First-principles data

YZrGa4 (Immm) / DFT-r2SCAN / field gradient Vzz (Y): -0.79 ×10²¹ V/m² / field gradient's asymmetry (Y): 0.82 / field gradient Vzz (Zr): 0.28 ×10²¹ V/m² / field gradient's asymmetry (Zr): 0.44 / quadrupole coupling size (Zr): 1.20 MHz / highest NQR line (Zr): 0.347 MHz
BaMg3 (Cmcm) / DFT-r2SCAN / plasma frequency: 3.36 eV / rms Fermi velocity: 4.70 ×10⁵ m/s / resistivity times mean free path: 21.7 ×10⁻¹⁶ Ω m² / lowest plasma frequency: 3.08 eV / highest plasma frequency: 3.69 eV / resistivity times mean free path along best axis: 18.6 ×10⁻¹⁶ Ω m²